Computed values

compound; symmetry; case; theory; computed optical absorption edge minus bandgap [eV]; refractive index n (λ = 589 nm); birefringence at 589 nm
Ca2GeSiN4; I-4; gap: G0W0, wavelength: 589, thickness: 500; an independent-particle absorption spectrum (r2SCAN, shifted to G0W0's gap); 0.07; 2.17; 0.052